optB88-vdW//r²SCAN+rVV10 run on bare TiN(100), reaction WF6 → WF5* + F* at a full inhibitor layer of acetylacetone (enol) (bound by Hacac → C5H7O2* + ½ H2; 3.4 per nm²), 1.78 nm² cell (remark: not checked against measurements; its electronic state is in doubt; the adsorbed precursor is ionized, so this holds only at about one per cell) finished: activation barrier relative to the adsorbed state = 2.32 eV
r²SCAN + a Boltzmann size-effect model run on Ta3Be2 (#127), (101) top surface, current along [010], single crystal with fully diffuse surfaces (remark: not checked against measurements; its bulk resistivity comes from a calculation that missed its lab check; the phonons aren't converged) finished: thin-film resistivity at 295 K and 5 nm thickness = 52.0 micro-ohm cm, thin-film resistivity at 295 K and 10 nm thickness = 44.8 micro-ohm cm, thin-film resistivity at 295 K and 20 nm thickness = 41.4 micro-ohm cm
r²SCAN+rVV10 run on one Ir atom on free-standing monolayer 1H-MoSe2 with one Mo vacancy, at the transition state for passing through finished: magnitude of z relative to the sheet midplane = 2.08 angstrom, Bader charge of Ir = 0.04 e, Ir magnetic moment (Hirshfeld) = 0.36 Bohr magnetons, total magnetization = 3 Bohr magnetons, shortest Ir–Se distance d_min = 2.28 angstrom, sheet distortion energy (E_dist) = 0.79 eV
optB88-vdW//r²SCAN+rVV10 run on bare Ru(0001) surface, HfCl4 adsorbed on a full inhibitor layer of C6H6 (bound by C6H6 → C6H6*; 2.5 per nm²), less one molecule per cell,, 1.57 nm² cell (remark: not checked against measurements; the inhibitors move aside, over an unknown barrier) finished: molecular E_ads, negative for exothermic adsorption = -2.38 eV
PBEsol ΔSCF on r²SCAN+rVV10 geometries run on pristine Cu(111), Br atom (in Br2Ge; bonded to Ge, and to 3 Cu of the surface; one of 2 alike) of reacted GeBr4 (split into Br2Ge (on Cu) and 2 × Br (on Cu)), coverage 1.14 per nm² (remark: its lab check passed, but had no case like this; other products may be lower) finished: EB(Br 3d5/2) (EF = 0, calibrated to one experimental line) = 68.97 eV
binary-encounter-Bethe (BEB) theory on Hartree-Fock orbitals with an ωB97M-V threshold run on gaseous SbMe2(SMe), name: (methanethiolato)dimethylantimony (remark: not checked against measurements) finished: total electron-impact ionization cross section at 70 eV = 17.4 Å², total electron-impact ionization cross section at 100 eV = 16.4 Å², total electron-impact ionization cross section at 200 eV = 12.4 Å², total electron-impact ionization cross section at 500 eV = 6.99 Å², total electron-impact ionization cross section at 1000 eV = 4.17 Å²
PBEsol (partly with r²SCAN force constants) + T-matrix and Boltzmann transport run on ZB indium monoarsenide, F at an interstitial site, charge -1, no free-carrier scattering (remark: the same calculation in r2SCAN missed its lab check on dopants that give free carriers; the defect's scattering is probably a little low; the host's gap nearly or wholly closes in this functional) finished: lattice thermal conductivity at 300 K for a defect concentration of 1 × 10¹⁷ cm⁻³ = 20.8 W/(m K), lattice thermal conductivity at 300 K for a defect concentration of 1 × 10¹⁸ cm⁻³ = 20.7 W/(m K), κ_lat(300 K) at a defect concentration of 1×10¹⁹ cm⁻³ = 19.7 W/(m K), κL at 300 K with 1 × 10²⁰ defects/cm³ = 14.9 W/(m K), lattice thermal conductivity at 300 K for a defect concentration of 1 × 10²¹ cm⁻³ = 7.66 W/(m K)
CCSD(T)//PBE0-D3(BJ) run on gas-phase reaction [Sn(OEt)2]2 → 2 Sn(OEt)2 (remark: not checked against measurements) finished: dissociation enthalpy at 298 K = 174.3 kJ mol⁻¹
r²SCAN+rVV10 run on β-Si3N4(0001) with 6.0 OH and 6.0 NH per nm², reaction O-H* + Ru(tmm)(CO)3 → O-Ru(CO)3(tmm·H)* (Ru(tmm)(CO)3 = tricarbonyl(trimethylenemethane)ruthenium), 1.50 nm² cell (remark: the slab has a lower form) finished: QTAIM charge of the reacting O atom at the transition state = -1.54 e, QTAIM charge of the reacting H atom at the transition state = 0.28 e, QTAIM charge of the reacting Ru atom at the transition state = 0.96 e, QTAIM charge of the reacting C atom at the transition state = -0.24 e
r²SCAN ΔSCF on r²SCAN+rVV10 geometries run on adsorbate-free (111) surface of CoSi2 with Si/Co/Si as its top three atomic layers, C atom (in C6H18N3Sn; bonded to 3 H and N; one of 6 alike) of reacted Sn(NMe2)4 (split into C6H18N3Sn (on Co and Si) and C2H6N (on Si)), coverage 0.91 per nm² (remark: its lab check passed, but had no case like this; other products may be lower) finished: EB(C 1s) (EF = 0, calibrated to one experimental line) = 285.56 eV
DFT-r2SCAN run on SiO2 (silicon(IV) oxide) (#152), α-quartz structure, in uniaxial strain normal to (11-20), lateral lattice held finished: minimum phonon frequency over q-points commensurate with a small supercell at a tensile strain of 30% (excluding acoustic modes at Γ, imaginary given as negative) = 2.77 THz
DD-RSH-CAM run on Al7BN8 (#8), Mg substituting for B, an ordered alloy finished: closest magnesium–nitrogen distance, charge state 0 = 2.02 angstrom, off-center displacement of Mg (charge state 0) = 0.24 angstrom, closest magnesium–nitrogen distance, charge state -1 = 2.06 angstrom, off-center displacement of Mg (charge state -1) = 0.10 angstrom